Simulation summary

Task: estimate the r²SCAN result for CuPtSe3 (space group C2/m).
Answer: small-sphere absorption in water over the 400–700 nm range 13 μm²/μm³ and small-sphere absorption in water over the 700–1350 nm range 4.7 μm²/μm³